DFT results

* reaction Ru(tmm)(CO)3* → Ru(CO)3* + tmm* on Ru(0001) precovered with 10.1 H per nm², 1.59 nm² cell, tmm: trimethylenemethane: r2SCAN+rVV10//rev-vdW-DF2 (remark: the same calculation in rev-vdW-DF2 missed its lab check on clean surfaces' barriers; an adsorbed state may be short-lived; the search may have missed a lower arrangement of the layer; DFT didn't follow the whole path) E_TS − E_IS, with the adsorbed reactant as initial state 0.44 eV
* the reaction MoCp(CO)(NO)* → MoCp(NO)* + CO* on Mo(110): rev-vdW-DF2 (remark: this method missed its lab check) E_TS − E_IS, with the adsorbed reactant as initial state 0.92 eV